DFT results

r2SCAN predicts that MnSiSb2 (space group P3m1, no. 156) (+3% biaxial strain in the (0001) plane) has a calculated E_g of 0.00 eV.
optB88-vdW gives Bi2O2S (space group R-3m, no. 166) a calculated E_g of 1.15 eV.